At the r²SCAN+rVV10 level, Cu2CSe3 in No. 36 shows a formation energy of -0.1 eV/atom.
At the DFT-r2SCAN level, VCo3Be2 in No. 63 shows a formation energy of -0.2 eV/atom.
At the r²SCAN+rVV10 level, GeSe3 in No. 33 shows a formation energy of -0.2 eV/atom.
At the DFT-r2SCAN level, Na2Zr2Sb2O in No. 139 shows a formation energy of -1.3 eV/atom.
According to DFT-r2SCAN, Ti5Mn7N2 in No. 119 has a formation energy of -0.6 eV/atom.
According to DFT-r2SCAN, Mg2Ga2O5 in No. 11 has a formation energy of -2.5 eV/atom.
According to r²SCAN+rVV10, GeSb2Se6 in No. 12 has a formation energy of -0.2 eV/atom.
At the DFT-r2SCAN level, BaMnCuAsTe in P4/nmm shows a formation energy of -0.9 eV/atom.
At the DFT-r2SCAN level, InTa2N2 in No. 38 shows a formation energy of -0.5 eV/atom.
According to DFT-r2SCAN, Cu3Zn2O5 in No. 2 has a formation energy of -1.1 eV/atom.
At the DFT-r2SCAN level, Ta3N4 in P4/mmm shows a formation energy of -1.1 eV/atom.
At the DFT-r2SCAN level, Hf3O4H4 in No. 59 shows a formation energy of -2.2 eV/atom.